DFT results

crystal & symmetry & theory & result \\
\hline
bismuth copper sulfide (BiCu5S4) & Pmmn & r2SCAN & mean net atomic charge of Bi from Bader analysis 1.06 e; mean net atomic charge of Cu from Bader analysis 0.48 e; mean net atomic charge of S from Bader analysis -0.86 e \\
BaMo2O2(P2O7)2 & P21/c & r²SCAN+U & mean net atomic charge of Ba from Bader analysis 1.75 e; mean net atomic charge of Mo from Bader analysis 2.73 e; mean net atomic charge of P from Bader analysis 3.88 e; mean net atomic charge of O from Bader analysis -1.42 e \\
double perovskite Sr2NiReO6 & - & r²SCAN+U & mean net atomic charge of Sr from Bader analysis 1.64 e; mean net atomic charge of Ni from Bader analysis 1.39 e; mean net atomic charge of Re from Bader analysis 2.80 e; mean net atomic charge of O from Bader analysis -1.25 e \\
cerium gold germanide (CeAu2Ge2) & C2/m & r2SCAN & mean net atomic charge of Ce from Bader analysis 1.60 e; mean net atomic charge of Au from Bader analysis -0.71 e; mean net atomic charge of Ge from Bader analysis -0.09 e \\
rubidium auride & Pm-3m & r2SCAN & mean net atomic charge of Rb from Bader analysis 0.78 e; mean net atomic charge of Au from Bader analysis -0.78 e \\
strontium calcium hafnium oxide (SrCaHf2O6) & Pmc21 & r2SCAN & mean net atomic charge of Sr from Bader analysis 1.60 e; mean net atomic charge of Ca from Bader analysis 1.61 e; mean net atomic charge of Hf from Bader analysis 2.69 e; mean net atomic charge of O from Bader analysis -1.43 e \\
SnGeS4 & C2/m & r²SCAN+rVV10 & mean net atomic charge of Sn from Bader analysis 1.70 e; mean net atomic charge of Ge from Bader analysis 1.41 e; mean net atomic charge of S from Bader analysis -0.78 e \\
NaBi(IO3)4 & Cc & r²SCAN+rVV10 & mean net atomic charge of Na from Bader analysis 0.90 e; mean net atomic charge of Bi from Bader analysis 2.16 e; mean net atomic charge of I from Bader analysis 2.70 e; mean net atomic charge of O from Bader analysis -1.16 e \\
sodium uranium neptunium nitride (Na3UNp2N6) & C2/m & r2SCAN & mean net atomic charge of Na from Bader analysis 0.84 e; mean net atomic charge of U from Bader analysis 2.44 e; mean net atomic charge of Np from Bader analysis 2.17 e; mean net atomic charge of N from Bader analysis -1.55 e \\
yttrium copper selenide (YCu3Se3) & R-3 & r2SCAN & mean net atomic charge of Y from Bader analysis 1.88 e; mean net atomic charge of Cu from Bader analysis 0.37 e; mean net atomic charge of Se from Bader analysis -1.00 e \\
ScNpO3 & Pnma & r²SCAN+U & mean net atomic charge of Sc from Bader analysis 2.06 e; mean net atomic charge of Np from Bader analysis 2.14 e; mean net atomic charge of O from Bader analysis -1.40 e \\
LTON & I212121 & r2SCAN & mean net atomic charge of La from Bader analysis 2.08 e; mean net atomic charge of Ti from Bader analysis 2.20 e; mean net atomic charge of O from Bader analysis -1.35 e; mean net atomic charge of N from Bader analysis -1.59 e \\
titanium niobium carbide (Ti5NbC5) & C2/m & r2SCAN & mean net atomic charge of Ti from Bader analysis 1.55 e; mean net atomic charge of Nb from Bader analysis 1.90 e; mean net atomic charge of C from Bader analysis -1.93 e \\
aluminum(III) oxide & Pnnm & r2SCAN & mean net atomic charge of Al from Bader analysis 2.57 e; mean net atomic charge of O from Bader analysis -1.72 e \\
Ni7Al12 intermetallic & P-1 & r2SCAN & mean net atomic charge of Ni from Bader analysis -2.63 e; mean net atomic charge of Al from Bader analysis 1.53 e \\
Ca2Pd5Ga4 intermetallic & Fmmm & r2SCAN & mean net atomic charge of Ca from Bader analysis 1.46 e; mean net atomic charge of Pd from Bader analysis -0.77 e; mean net atomic charge of Ga from Bader analysis 0.23 e \\
WPt2Ag & P4/mmm & r2SCAN & mean net atomic charge of W from Bader analysis 1.10 e; mean net atomic charge of Pt from Bader analysis -0.62 e; mean net atomic charge of Ag from Bader analysis 0.14 e \\
ZrTi2Ni3PdAs4 & Pm & r2SCAN & mean net atomic charge of Zr from Bader analysis 1.63 e; mean net atomic charge of Ti from Bader analysis 1.44 e; mean net atomic charge of Ni from Bader analysis -0.14 e; mean net atomic charge of Pd from Bader analysis -0.46 e; mean net atomic charge of As from Bader analysis -0.91 e \\
Ba6IrPdAg2 & R3 & r2SCAN & mean net atomic charge of Ba from Bader analysis 1.04 e; mean net atomic charge of Ir from Bader analysis -2.00 e; mean net atomic charge of Pd from Bader analysis -1.57 e; mean net atomic charge of Ag from Bader analysis -1.34 e \\
SrMg6Ga4 intermetallic & P-6m2 & r2SCAN & mean net atomic charge of Sr from Bader analysis 1.32 e; mean net atomic charge of Mg from Bader analysis 1.42 e; mean net atomic charge of Ga from Bader analysis -2.45 e \\
CoRh3Ir12 & P4/mmm & r2SCAN & mean net atomic charge of Co from Bader analysis 0.62 e; mean net atomic charge of Rh from Bader analysis 0.17 e; mean net atomic charge of Ir from Bader analysis -0.09 e \\
Ca8Rh2Ir & Cm & r2SCAN & mean net atomic charge of Ca from Bader analysis 1.13 e; mean net atomic charge of Rh from Bader analysis -3.03 e; mean net atomic charge of Ir from Bader analysis -2.98 e \\
Rb2Zr(PO4)2 & P-3 & r2SCAN & mean net atomic charge of Rb from Bader analysis 0.90 e; mean net atomic charge of Zr from Bader analysis 2.82 e; mean net atomic charge of P from Bader analysis 3.88 e; mean net atomic charge of O from Bader analysis -1.55 e \\
BaLaCuTeSe2 & Pnma & r²SCAN+rVV10 & mean net atomic charge of Ba from Bader analysis 1.40 e; mean net atomic charge of La from Bader analysis 1.80 e; mean net atomic charge of Cu from Bader analysis 0.28 e; mean net atomic charge of Te from Bader analysis -1.10 e; mean net atomic charge of Se from Bader analysis -1.19 e \\
scandium titanium arsenide (ScTiAs) & P4/nmm & r2SCAN & mean net atomic charge of Sc from Bader analysis 1.44 e; mean net atomic charge of Ti from Bader analysis 0.64 e; mean net atomic charge of As from Bader analysis -2.08 e \\
Sc8MnZn2 & C2/m & r2SCAN & mean net atomic charge of Sc from Bader analysis 1.11 e; mean net atomic charge of Mn from Bader analysis -3.44 e; mean net atomic charge of Zn from Bader analysis -2.72 e \\
C16H2Br2F10N4 & P-1 & r²SCAN+rVV10 & mean net atomic charge of C from Bader analysis 0.70 e; mean net atomic charge of H from Bader analysis 0.14 e; mean net atomic charge of N from Bader analysis -1.23 e; mean net atomic charge of Br from Bader analysis 0.04 e; mean net atomic charge of F from Bader analysis -0.67 e \\
zinc manganese selenide (Zn4MnSe5) & I-4 & r²SCAN+rVV10 & mean net atomic charge of Zn from Bader analysis 0.83 e; mean net atomic charge of Mn from Bader analysis 1.13 e; mean net atomic charge of Se from Bader analysis -0.89 e \\
VPd9Ga2 intermetallic & P4/mmm & r2SCAN & mean net atomic charge of V from Bader analysis 1.31 e; mean net atomic charge of Pd from Bader analysis -0.29 e; mean net atomic charge of Ga from Bader analysis 0.67 e \\
zirconium iron germanide (Zr4Fe4Ge7) & I4/mmm & r2SCAN & mean net atomic charge of Zr from Bader analysis 1.38 e; mean net atomic charge of Fe from Bader analysis 0.06 e; mean net atomic charge of Ge from Bader analysis -0.82 e \\
Cs2HgZn2Br6 & P-1 & r²SCAN+rVV10 & mean net atomic charge of Cs from Bader analysis 0.85 e; mean net atomic charge of Hg from Bader analysis -0.01 e; mean net atomic charge of Zn from Bader analysis 1.02 e; mean net atomic charge of Br from Bader analysis -0.62 e \\
vanadium chromium boride (VCrB3) & Cmcm & r2SCAN & mean net atomic charge of V from Bader analysis 1.09 e; mean net atomic charge of Cr from Bader analysis 1.11 e; mean net atomic charge of B from Bader analysis -0.74 e \\